Calculations on 3R-ZrCl2 in R3m with rev-vdW-DF2 (remark: not checked against measurements) yield a ΔfH at T = 298 K, harmonic, referenced to Zr(s) + Cl2(g) at p(Cl2) = 1 bar of -1.860 eV/atom.